Computed values

HSE06 on r²SCAN+rVV10 geometries run on layered hexagonal (held flat) AlN with Ca on 33.3% of the cation sites and Ta on 16.7% of the cation sites, stress-free, one quasi-random Al24Ca16Ta8N48 cell (remark: not checked against measurements) finished: highest filled level relative to the wurtzite phase's (aligned at the anions) = -0.33 eV, lowest empty level relative to the wurtzite phase's (aligned at the anions) = -0.43 eV
r²SCAN+rVV10 run on amorphous HfO2 with 6.7 OH per nm², inhibitor layer of 1-hexyne (bound by BuCCH + OH* → C6H9* + H2O), 1.19 nm² cell, 0.8 molecules per nm² (remark: one patch of a glass that a learned potential made) finished: highest occupied level of the slab (relative to vacuum) = -5.82 eV, lowest unoccupied level of the slab (relative to vacuum) = -1.52 eV
optB88-vdW//rev-vdW-DF2 run on C₂H₅* + O* → C₂H₄* + OH* on Pt(111) (remark: the same calculation in rev-vdW-DF2 missed its lab check) finished: activation barrier from the separately adsorbed reactants = 1.29 eV
r²SCAN+rVV10 run on isolated slab with 2 metal-atom layers built from bulk ferroelectric Pca21 ZrO₂ in the (111) orientation, polar axis c, bare (remark: not checked against measurements) finished: effective coordination number in cation layer 1 (counted from the polarization's positive face) = 5.5, effective coordination number in cation layer 2 (counted from the polarization's positive face) = 5.7
LAK + Boltzmann transport with a constant mean free path run on orthorhombic Y₃Zn₁₁ (#71), r2SCAN structure, axes a < b < c (remark: the same calculation in r2SCAN missed its lab check) finished: apparent carrier density from the size of the mean Hall coefficient at 295 K = 3.26 ×10²² cm⁻³, Hall mobility at 295 K per nm of mean free path = 1.17 cm²/(V s)
rev-vdW-DF2 run on Cu(cyclo[CCHCHCHCH]) adsorbed on Al-terminated θ-CuAl2(001) finished: shortest bond from adsorbate Cu to surface Cu = 2.39 Å, shortest bond from adsorbate Cu to surface Al = 2.49 Å, shortest bond from adsorbate C to surface Al = 2.00 Å, longest C-C bond length within the adsorbate = 1.45 Å, longest Cu-C bond length within the adsorbate = 2.29 Å
HSE06 run on Sn on Ga's site with added H near the interface of amorphous SiO2 on amorphous InGaZnO4 (model 2), 3.9 Å into the amorphous InGaZnO4 from interface 1 (remark: one site in one model; not checked against measurements) finished: binding energy (positive if bound) relative to interstitial H 5.0 Å into the amorphous InGaZnO4 (Fermi level at the VBM of amorphous InGaZnO4) = 0.19 eV, binding energy (positive if bound) relative to interstitial H 5.0 Å into the amorphous InGaZnO4 (Fermi level at mid-gap of amorphous InGaZnO4) = 0.19 eV, binding energy (positive if bound) relative to interstitial H 5.0 Å into the amorphous InGaZnO4 (Fermi level at the CBM of amorphous InGaZnO4) = 0.19 eV
ωB97M-V/C-PCM//B3LYP-D4 with no outer waters run on reaction [Co(H₂O)₆]³⁺ + H₂PO₄⁻ ⇌ [Co(H₂PO₄)(H₂O)₅]²⁺ + H₂O in aqueous solution, ligand, in any protonation state: phosphate (remark: the same calculation in ωB97M-V/SMD missed its lab check) finished: log10 of the binding constant at 25 °C = 22.3